Calculated properties

We ran r²SCAN+rVV10 on C16H17NO4S2 (P-1) and found that its mean electron mass is 2.30 m_e.